Simulation summary

compound, system, method, remark, result
oxygen adatom on the (111) surface of molybdenum, -, rev-vdW-DF2, -, "d_min(O–Mo), adsorbate O to surface Mo 2.03 Å"
otherwise H-terminated Ge(110), "band of the Ge-H stretch of GeH bonded to three Ge (2 modes per cell) at the reacting site after the step PH3(g) → PH2* + H* (at two bonded surface atoms (bare Ge and bare Ge)), 1.4 nm² cell", r2SCAN+rVV10, the product may have lower forms, intensity-weighted mean harmonic frequency 2047 1/cm; anharmonic frequency (Morse estimate) 1966 1/cm; harmonic wavenumber after deuteration (H → D) 1457 1/cm
non-crystalline SiO2 with 4.1 surface OH groups per square nanometer, "reaction [C6H4N3]* + HfCp(NMe2)3 → NMe2* + [C6H4N3]Hf(C5H5)(NMe2)2 (HfCp(NMe2)3 = (cyclopentadienyl)tris(dimethylamido)hafnium) at a full inhibitor layer of benzotriazole (bound by benzotriazole + OH* → C6H4N3* + H2O; 2.1 per nm²), 1.45 nm² cell, gas at 10 Pa", transition-state theory on optB88-vdW//r2SCAN+rVV10, not checked against measurements; an unconfirmed saddle; one patch of a glass that a learned potential made; the slab has a lower form; with estimated vibrations, "log10 of the first-order rate constant for reaction of the adsorbed species, in s⁻¹, at 250 °C -2.3"
the reaction Nb(cyclo[CCHCHCHCH])(CO)4* → Nb(CO)4* + cyclo[CCHCHCHCH]* on Si-terminated NbSi2(10-12), -, harmonic transition-state theory on RPBE//rev-vdW-DF2, the surface itself rearranges, "log10 k_fwd (s⁻¹) at 200 °C 10.4; log10 k_fwd (s⁻¹) at 300 °C 11.3; log10 k_fwd (s⁻¹) at 400 °C 12.0; log₁₀(k_−1/s⁻¹), reverse step, per site with θ = 1 for each reacting adsorbate, T = 300 °C 0.0"